Task: estimate the r2SCAN+rVV10 result for (001)-oriented polar orthorhombic Hf0.5Zr0.5O2 (space group Pca2_1) between short-circuited (110)-oriented tungsten electrodes (8 cation planes thick, ordered alloy, bcc W strained to fit the film, single domain, polarization counted from cubic fluorite, with Ge in place of all the outermost cations at its top interface, polarized toward the top interface, planes counted from the interface that the polarization points away from) (remark: not checked against measurements; an interface reacted).
Answer: electronic density of states D(EF) in cation layer 1 0.099 per eV per cation, electronic density of states D(EF) in cation layer 2 0.0064 per eV per cation, electronic density of states D(EF) in cation layer 3 0.00033 per eV per cation, electronic density of states D(EF) in cation layer 4 3.2e-05 per eV per cation, electronic density of states D(EF) in cation layer 5 0.00018 per eV per cation and electronic density of states D(EF) in cation layer 6 0.0014 per eV per cation

Task: estimate the LAK on r2SCAN geometries result for an O atom (bonded to 4 Zn; 2.99 Å from the defect) at interstitial H (charge +1; as a hydroxyl; nearest metals Zn at 2.5 Å, Zn at 2.5 Å, Zn at 2.6 Å, Zn at 2.8 Å and Zn at 2.9 Å) in amorphous gallium zinc oxide with an atomic Ga:Zn ratio of 1:5 (remark: such values missed their lab check; a learned potential made the glass; includes a lasting rearrangement of the glass).
Answer: ¹⁷O quadrupolar coupling constant C_Q 2.00 MHz

Q: What does RPBE//r2SCAN+rVV10 give for restructured C54 TiSi2(001) with 11.5 O nm⁻² adsorbed on the initially bare surface (surface area of 1.57 nm² per cell) (remark: a rebuilt layer, which a real surface needn't reach; r2SCAN+rVV10's magnetism here may be an artefact)?
A: The work function Φ is 4.30 eV and the ΔWF vs. unmodified surface is 0.00 eV.

Task: estimate the r2SCAN with semicore states result for a Zn atom (bonded to 4 O at 1.88 to 2.24 Å) in amorphous indium gallium zinc oxide with an atomic ratio of In:Ga:Zn = 1:3:2 (non-defective cell, melt-quench realization 8) (remark: such values missed their lab check; a learned potential made the glass).
Answer: ⁶⁷Zn quadrupole coupling constant (C_Q) 35.2 MHz